C15 Laves phase CeIr2 (100), terminated by a half-occupied layer of Ce, with 2 Ir beneath; r2SCAN meta-GGA; work function φ 3.50 eV
K2ZrGe2O7 (space group C2/c), Zr on Ge's site; r²SCAN with HSE06 band edges; emission bandwidth at 300 K for electron capture by a center of charge +1 0.73 eV
baddeleyite (zirconia), F–C complex (F(O)–C(O)); HSE06 hybrid DFT; binding energy (EF = Ev + Eg/2, positive = bound) -0.13 eV; binding energy (n-type limit, EF = Ec, positive = bound) 0.49 eV; binding energy (neutral defects, positive = bound) 2.26 eV
orthorhombic O5TiY2 (space group #62), interstitial Ti; DD-RSH-CAM (remark: further charges may be stable); transition level (4+/3+) above Ev 3.17 eV; transition level (4+/3+) below Ec 3.74 eV; triple donor level (3+/2+) above Ev 4.27 eV; triple donor level (3+/2+) below Ec 2.64 eV; double donor level (2+/+) above Ev 4.83 eV; double donor level (2+/+) below Ec 2.08 eV
tetragonal Ni2Si2Th (001) (space group #139), terminated by a half-occupied layer of Th, with Si beneath; r2SCAN meta-GGA; surface relaxation Δz of the outer Th atoms (relative to the slab center, outward positive) -0.35 angstrom
tetragonal Br5KSn2 (102) (space group #140), Sn-terminated, with Br beneath; r²SCAN+rVV10; surface relaxation Δz of the outer Sn atoms (relative to the slab center, outward positive) -0.49 angstrom
zincblende gallium arsenide, N–B complex (N(As)–B(Ga)); HSE06 hybrid DFT (remark: B_Ga–N_As(-2) has rearranged away from the named sites); binding energy (n-type limit, EF = Ec, positive = bound) 0.46 eV
antiperovskite copper palladium nitride (111), N-terminated, with PdCu3 beneath; r2SCAN meta-GGA; work function φ 5.88 eV
tetragonal BiGaPt2Zr2 (space group #122), missing Zr atom, under the most favorable growth conditions for the defect; r²SCAN with HSE06 band edges; formation energy at the VBM for charge state -2 4.39 eV; formation energy at the VBM for charge state -3 4.88 eV; formation energy at the VBM for charge state -4 5.74 eV
alpha-germanium, O–In complex (O(i)–In(Ge)); HSE06 hybrid DFT; binding energy ((In(Ge)-O(i))′ formed from In(Ge)′ + O(i)^×, positive = bound) -0.07 eV
monoclinic MnNi2S6 (space group #12); r²SCAN+rVV10; energy of exfoliation 20.0 meV/Å^2; energy cost per atom of exfoliating a layer 63 meV/atom; ionization potential of the 2D sheet 5.93 eV; single-layer electron affinity 5.52 eV
tetragonal Bi2OSe2 (space group #129); HSE06 hybrid DFT; calculated Eg (monolayer) 1.25 eV